Calculated properties

K2CsP [Fm-3m] | DFT (LDA) | G_VRH 11.07 GPa | polycrystalline Young's modulus (Hill) 28.27 GPa | elastic tensor component C11 33.40 GPa | elastic tensor component C12 14.95 GPa | elastic tensor component C44 12.51 GPa
CaRb2F4 [I4/mmm] | PET-MAD-S 1.6 (machine-learned potential) | G_VRH 20.67 GPa | polycrystalline Young's modulus (Hill) 53.13 GPa | elastic tensor component C11 91.88 GPa | elastic tensor component C12 12.16 GPa | elastic tensor component C13 20.71 GPa | elastic tensor component C33 79.78 GPa
Ag6IrSc [Fm-3m] | PET-MAD-S 1.6 (machine-learned potential) | G_VRH 37.37 GPa | polycrystalline Young's modulus (Hill) 101.8 GPa | elastic tensor component C11 143.6 GPa | elastic tensor component C12 111.5 GPa | elastic tensor component C44 65.10 GPa | Hill-averaged Poisson ratio 0.361
Ti4GeC2P [P-6m2] | PET-OMAD-S (machine-learned potential) | G_VRH 109.2 GPa | polycrystalline Young's modulus (Hill) 268.9 GPa | elastic tensor component C11 271.7 GPa | elastic tensor component C12 96.59 GPa | elastic tensor component C13 113.9 GPa | elastic tensor component C33 313.1 GPa
cubic perovskite CdCsCl3 | DFT-PBEsol | G_VRH 16.25 GPa | polycrystalline Young's modulus (Hill) 42.36 GPa | elastic tensor component C11 64.97 GPa | elastic tensor component C12 21.43 GPa | elastic tensor component C44 13.34 GPa
Pb3S2Se [P-3m1] | PET-MAD-S 1.6 (machine-learned potential) | G_VRH 25.57 GPa | polycrystalline Young's modulus (Hill) 66.13 GPa | elastic tensor component C11 86.37 GPa | elastic tensor component C12 30.92 GPa | elastic tensor component C13 43.10 GPa | elastic tensor component C33 72.70 GPa
Zn7V [Fm-3m] | PET-OMat-S (machine-learned potential) | G_VRH 31.56 GPa | polycrystalline Young's modulus (Hill) 83.61 GPa | elastic tensor component C11 99.95 GPa | elastic tensor component C12 69.31 GPa | elastic tensor component C44 50.99 GPa | Hill-averaged Poisson ratio 0.325
Ti2ZnMg3O8 [R-3m] | rigid-ion Morse (force field) | G_VRH 77.35 GPa | polycrystalline Young's modulus (Hill) 200.0 GPa | elastic tensor component C11 278.8 GPa | elastic tensor component C12 111.0 GPa | elastic tensor component C13 92.66 GPa | elastic tensor component C33 299.2 GPa
Sr2IrRhN2 [Pmmm] | MACE-MPA-0 (machine-learned potential) | G_VRH 35.37 GPa | polycrystalline Young's modulus (Hill) 92.53 GPa | Hill-averaged Poisson ratio 0.308 | isotropic aggregate V_P 4.142 km s⁻¹ | isotropic aggregate V_S 2.182 km s⁻¹ | θ_D from elastic constants 274.3 K
ordered InAs0.5Sb0.5 [R-3m] | PET-OMAD-S (machine-learned potential) | G_VRH 21.08 GPa | polycrystalline Young's modulus (Hill) 56.34 GPa | elastic tensor component C11 88.65 GPa | elastic tensor component C12 36.83 GPa | elastic tensor component C13 46.78 GPa | elastic tensor component C33 78.00 GPa
AuCo2Zr2 [Immm] | PET-OMat-S (machine-learned potential) | G_VRH 34.56 GPa | polycrystalline Young's modulus (Hill) 96.20 GPa | Hill-averaged Poisson ratio 0.392 | isotropic aggregate V_P 4.409 km s⁻¹ | isotropic aggregate V_S 1.861 km s⁻¹ | θ_D from elastic constants 245.8 K
AlNi6Mo [P4/mmm] | PET-OMat-S (machine-learned potential) | G_VRH 94.30 GPa | polycrystalline Young's modulus (Hill) 244.2 GPa | elastic tensor component C11 284.2 GPa | elastic tensor component C12 153.2 GPa | elastic tensor component C13 158.5 GPa | elastic tensor component C33 279.2 GPa
ZnLaCaSbO6 [Cm] | SevenNet-0+D3(BJ) (machine-learned potential) | G_VRH 45.66 GPa | polycrystalline Young's modulus (Hill) 123.3 GPa | Hill-averaged Poisson ratio 0.350 | isotropic aggregate V_P 5.694 km s⁻¹ | isotropic aggregate V_S 2.735 km s⁻¹ | θ_D from elastic constants 393.8 K
Zn6SeTe5 [P3m1] | PET-OMat-S (machine-learned potential) | G_VRH 21.36 GPa | polycrystalline Young's modulus (Hill) 55.19 GPa | elastic tensor component C11 75.40 GPa | elastic tensor component C12 34.69 GPa | elastic tensor component C13 22.58 GPa | elastic tensor component C33 87.45 GPa
GaSbNP [P3m1] | HISS | G_VRH 32.82 GPa | polycrystalline Young's modulus (Hill) 85.64 GPa | elastic tensor component C11 144.1 GPa | elastic tensor component C12 73.53 GPa | elastic tensor component C13 30.34 GPa | elastic tensor component C33 116.0 GPa
InZr4C2Se [P-6m2] | SevenNet-0 (machine-learned potential) | G_VRH 50.78 GPa | polycrystalline Young's modulus (Hill) 134.2 GPa | elastic tensor component C11 189.8 GPa | elastic tensor component C12 81.82 GPa | elastic tensor component C13 96.03 GPa | elastic tensor component C33 204.3 GPa
V2TiTa3C6 [P3m1] | PET-OMAD-S (machine-learned potential) | G_VRH 173.0 GPa | polycrystalline Young's modulus (Hill) 432.6 GPa | elastic tensor component C11 513.5 GPa | elastic tensor component C12 163.9 GPa | elastic tensor component C13 193.9 GPa | elastic tensor component C33 467.0 GPa
B4NP2As [R3m] | PET-OMat-S (machine-learned potential) | G_VRH 57.75 GPa | polycrystalline Young's modulus (Hill) 154.6 GPa | elastic tensor component C11 222.8 GPa | elastic tensor component C12 176.7 GPa | elastic tensor component C13 57.11 GPa | elastic tensor component C33 417.0 GPa
KNaCd2Bi2 [P4mm] | hybrid DFT (HSE06) | G_VRH 9.83 GPa | polycrystalline Young's modulus (Hill) 25.19 GPa | elastic tensor component C11 53.83 GPa | elastic tensor component C12 8.77 GPa | elastic tensor component C13 11.79 GPa | elastic tensor component C33 19.34 GPa
InHgCsCl6 [P312] | DFT (LDA) | G_VRH 5.22 GPa | polycrystalline Young's modulus (Hill) 14.38 GPa | elastic tensor component C11 33.38 GPa | elastic tensor component C12 21.58 GPa | elastic tensor component C13 16.21 GPa
RbClF2 [C2/m] | PET-MAD-S 1.6+D3(BJ) (machine-learned potential) | G_VRH 7.64 GPa | polycrystalline Young's modulus (Hill) 19.97 GPa | Hill-averaged Poisson ratio 0.306 | isotropic aggregate V_P 3.092 km s⁻¹ | isotropic aggregate V_S 1.634 km s⁻¹ | θ_D from elastic constants 191.1 K
PtBaF6 [R-3m] | DFT (LDA) | G_VRH 30.71 GPa | polycrystalline Young's modulus (Hill) 82.76 GPa | elastic tensor component C11 141.9 GPa | elastic tensor component C12 64.43 GPa | elastic tensor component C13 57.87 GPa
Fr2Tl2I3Br [Pm] | DFT-PBEsol | G_VRH 5.46 GPa | polycrystalline Young's modulus (Hill) 14.50 GPa | maximum phonon frequency at Γ (simulation cell) 73.34 cm-1 | ΔE_mix vs. R-3m FrTlBr2 and R-3m FrTlI2 4.552 meV/atom | Hill-averaged Poisson ratio 0.329 | isotropic aggregate V_P 1.920 km s⁻¹
Ga4InP3As2 [I-4m2] | PET-MAD-S 1.6 (machine-learned potential) | G_VRH 42.21 GPa | polycrystalline Young's modulus (Hill) 105.4 GPa | elastic tensor component C11 133.8 GPa | elastic tensor component C12 24.39 GPa | elastic tensor component C13 50.12 GPa | elastic tensor component C33 111.6 GPa
Ga4PAs2Sb [R3m] | PET-OMAD-S (machine-learned potential) | G_VRH 35.20 GPa | polycrystalline Young's modulus (Hill) 88.78 GPa | elastic tensor component C11 113.0 GPa | elastic tensor component C12 36.69 GPa | elastic tensor component C13 32.47 GPa | elastic tensor component C33 128.2 GPa
SbScF6 [R-3] | PET-MAD-S 1.6+D3(BJ) (machine-learned potential) (remark: doubtful: it relaxed to a cell whose proportions differ from the given one's by over 8%) | G_VRH 16.78 GPa | polycrystalline Young's modulus (Hill) 38.77 GPa | elastic tensor component C11 33.92 GPa | elastic tensor component C12 -2.83 GPa | elastic tensor component C13 21.69 GPa | elastic tensor component C33 59.47 GPa
TaTi2N3 [I4/mmm] | PET-OMAD-S (machine-learned potential) | G_VRH 140.9 GPa | polycrystalline Young's modulus (Hill) 361.6 GPa | elastic tensor component C11 455.6 GPa | elastic tensor component C12 263.0 GPa | elastic tensor component C13 118.2 GPa | elastic tensor component C33 585.2 GPa
Ag2CdGeSe2Te2 [C2] | DFT-PBEsol | G_VRH 14.29 GPa | polycrystalline Young's modulus (Hill) 38.93 GPa | Hill-averaged Poisson ratio 0.362 | isotropic aggregate V_P 3.327 km s⁻¹ | isotropic aggregate V_S 1.546 km s⁻¹ | θ_D from elastic constants 170.2 K
Sc4GeO8 [C2/m] | rigid-ion Morse (force field) | G_VRH 57.75 GPa | polycrystalline Young's modulus (Hill) 151.3 GPa | maximum phonon frequency at Γ (simulation cell) 888.1 cm-1 | Hill-averaged Poisson ratio 0.310 | isotropic aggregate V_P 7.483 km s⁻¹ | isotropic aggregate V_S 3.925 km s⁻¹
Al6N5As [P31m] | DFT-PBEsol | G_VRH 93.13 GPa | polycrystalline Young's modulus (Hill) 235.4 GPa | elastic tensor component C11 298.2 GPa | elastic tensor component C12 114.6 GPa | elastic tensor component C13 86.65 GPa
InF3 [R-3c] | DFT-PBEsol | G_VRH 20.43 GPa | polycrystalline Young's modulus (Hill) 43.28 GPa | elastic tensor component C11 37.25 GPa | elastic tensor component C12 -11.49 GPa | elastic tensor component C13 18.19 GPa | elastic tensor component C33 61.01 GPa
Ca2SbBr [P4/mmm] | AM05 | G_VRH 22.75 GPa | polycrystalline Young's modulus (Hill) 56.28 GPa | elastic tensor component C11 58.81 GPa | elastic tensor component C12 29.42 GPa | elastic tensor component C13 8.56 GPa | elastic tensor component C33 114.0 GPa